Computed values

## PtPd₂ in P-3m1, +2% biaxial strain in the (0001) plane
PBEsol+DMFT results
largest persistent d-electron local moment in the paramagnet: 0.099 Bohr magnetons
maximum instantaneous local moment of a d shell: 0.730 Bohr magnetons
quasiparticle mass enhancement 1/Z: 1.114

## WPtRu in P4/nmm
PBEsol+DMFT results
largest persistent d-electron local moment in the paramagnet: 0.146 Bohr magnetons
maximum instantaneous local moment of a d shell: 1.589 Bohr magnetons
quasiparticle mass enhancement 1/Z: 1.126